DFT results

Q: What does PBEsol on r²SCAN geometries give for Cr migration by the vacancy mechanism in MoSi2 (space group I4/mmm) (on Mo's site, paired with a vacancy of Mo) (remark: not checked against measurements; an upper bound; activation energies built on it missed their lab check)?
A: The migration energy in the (001) plane is 6.25 eV, the E<sub>m</sub> (3D), upper bound is 8.19 eV and the highest transition-state energy among the impurity hops, referenced to the ground-state impurity–vacancy complex is 5.61 eV.

Task: estimate the r2SCAN meta-GGA result for W migration by the vacancy mechanism in HfB2 (space group P6/mmm) (on Hf's site, paired with a vacancy of Hf) (remark: not checked against measurements; a lower path may be missing; activation energies built on it missed their lab check).
Answer: migration energy in the (001) plane 7.02 eV and highest transition-state energy among the impurity hops, referenced to the ground-state impurity–vacancy complex 7.02 eV

Task: estimate the DFT (PBEsol) result for diffusion of the pair of substitutional Sb and a vacancy on Si sites along the coherent interface of C54 TiSi2(001) with O-terminated α-quartz SiO2(0001) (1 surface cells matched to 1, twisted by 0.1°, SiO<sub>2</sub> under -2.9% and -3.4% strain, shortest axis taken as a and longest as c) (remark: the same calculation in r2SCAN missed its lab check; an idealized interface).
Answer: activation energy for migration along [110] 2.47 eV, in-plane migration barrier perpendicular to [110] 2.47 eV, migration barrier along the easiest direction, referenced to bulk 1.46 eV and migration barrier in the easiest direction minus the bulk's, plus the segregation energy -1.55 eV

Task: estimate the r2SCAN meta-GGA result for diffusion of the pair of substitutional W and a vacancy on Ni sites in bulk MnP-type NiSi (remark: not checked against measurements).
Answer: energy barrier for migration 2.20 eV

Task: estimate the r2SCAN meta-GGA result for interstitial Cr diffusion in tantalum(III) nitride (TaN) (space group P-6m2) (remark: not checked against measurements).
Answer: migration energy in the (001) plane 3.48 eV, E<sub>m</sub> (3D), upper bound 3.66 eV and highest saddle-point energy along the Cr diffusion path relative to bulk Cr 12.50 eV

Q: What does optB86b-vdW on r²SCAN geometries give for Sb migration by the interstitial mechanism in TiSi (space group Pnma) (axes b < c < a) (remark: not checked against measurements)?
A: The E<sub>m</sub> along [100] is 2.06 eV, the 3D migration barrier is 2.92 eV, the highest saddle-point energy along the Sb diffusion path relative to bulk Sb is 7.68 eV, the true interstitial energy above the ground-state configuration on a host lattice site is 2.31 eV and the interstitial migration energy E<sub>m</sub> along a path that never takes a substitutional site is 0.62 eV.

Q: What does optB86b-vdW on r²SCAN geometries give for interstitial Na diffusion in vanadium aluminium carbide (V<sub>2</sub>AlC) (space group P6<sub>3</sub>/mmc) (remark: not checked against measurements)?
A: The migration energy in the (001) plane is 0.14 eV, the E<sub>m</sub> (3D), upper bound is 5.72 eV and the highest saddle-point energy along the Na diffusion path relative to bulk Na is 6.23 eV.

Task: estimate the HSE06 on r²SCAN geometries result for Ti migration by the vacancy mechanism in Nb4N3 (space group I4/mmm) (on Nb's site, paired with a vacancy of Nb) (remark: not checked against measurements; a hybrid on so coarse a k-mesh is unreliable in a metal; activation energies built on it missed their lab check).
Answer: migration energy in the (001) plane 3.43 eV and highest transition-state energy among the impurity hops, referenced to the ground-state impurity–vacancy complex 3.43 eV

Task: estimate the PBEsol on r²SCAN geometries result for Hf diffusion by exchange with a vacancy in Al<sub>3</sub>Ru<sub>2</sub> (space group I4/mmm) (on the Al sublattice, in a pair with one Al vacancy) (remark: not checked against measurements; a lower, disordered structure isn't counted; an upper bound; activation energies built on it missed their lab check).
Answer: migration energy in the (001) plane 1.36 eV, E<sub>m</sub> (3D), upper bound 3.84 eV and highest transition-state energy among the impurity hops, referenced to the ground-state impurity–vacancy complex 0.98 eV

Q: What does r2SCAN meta-GGA give for Ti migration by the vacancy mechanism in zinc-blende ZnS (space group F-43m) (path: the lowest for long-range travel, on Zn's site, paired with a vacancy of Zn, charge 0) (remark: not checked against measurements)?
A: The diffusion energy barrier is 1.24 eV.

Task: estimate the RPBE result for diffusion of the interstitial O in bulk NiAl (remark: the same calculation in r2SCAN missed its lab check).
Answer: energy barrier for migration 0.09 eV

Task: estimate the RPBE on r²SCAN geometries result for Si diffusion by exchange with a vacancy in Al<sub>3</sub>Ni<sub>2</sub> (space group P-3m1) (on the Al sublattice, in a pair with one Al vacancy) (remark: not checked against measurements; activation energies built on it missed their lab check).
Answer: migration energy in the (001) plane 1.02 eV, E<sub>m</sub> (3D), upper bound 1.11 eV and highest transition-state energy among the impurity hops, referenced to the ground-state impurity–vacancy complex 1.02 eV